Calculated properties

Crystal	System	Theory	Shortest interfacial C–Rh bond, adsorbate C to surface Rh [Å]	Shortest interfacial O–Rh bond, adsorbate O to surface Rh [Å]	Longest carbon-carbon bond length in the adsorbate [Å]	Largest C-O bond length inside the adsorbate [Å]
CH2C(O)CHC(CH)O adsorbed on Rh(111) precovered with 6.0 O per nm²	1.01 nm² cell	rev-vdW-DF2	2.04	2.04	1.51	1.31